Simulation summary

formula	space group	system	theory	total magnetic moment per cell [μ_B]	largest single-site spin moment (m_max) [μ_B]
monoclinic Mg₆S₅Se	C2/m, monoclinic	substitutional As on the S site (As_S) (site 2 of 3), 1-in-20 replacement	DSH	1	0.428